formula, symmetry, case, functional, remark, isotropic HFCC of ²⁹Si [MHz], b(²⁹Si) (A∥ = a + 2b) [MHz]
diamond cubic Si, Fd-3m, "Sn on Si's site next to a vacancy of Si, charge -1, spin 1/2, about C2h symmetry, nucleus: Si with 4 Si at 2.35 to 2.36 Å, 3.89 Å from the atom with the most spin, mean of 4 alike", PBEsol on HSE06 geometries, sensitive to the k-mesh; the isotropic part lacks core polarization, -6.62, -2.15
β-Si3N4, -, "substitutional arsenic on the silicon site (AsSi), charge -2, spin 1/2, about C1 symmetry, nucleus: Si with 4 N at 1.71 to 1.77 Å, 3.11 Å from the atom with the most spin", r2SCAN on HSE06 geometries, this charge is never the stable one; the isotropic part lacks core polarization, -16.6, -1.06
4H-SiC, P63mc, "As on Si's site next to a vacancy of Si, 4H polytype, charge -1, spin 1, on the quasi-cubic site of Si and the quasi-cubic site of Si, about C1 symmetry, nucleus: Si with 4 C at 1.83 to 1.90 Å, 4.92 Å from the atom with the most spin", r2SCAN on HSE06 geometries, the isotropic part lacks core polarization, 16.2, 0.19
alpha-quartz SiO2, -, "carbon–copper defect pair (C_{O}–Cu_{i}), charge +1, spin 1, about C1 symmetry, nucleus: Si with 3 O at 1.60 to 1.68 Å and 1 C at 1.79 Å, 1.79 Å from the atom with the most spin", PBEsol on HSE06 geometries, the ground state is unsure; the isotropic part lacks core polarization, 18.2, -0.96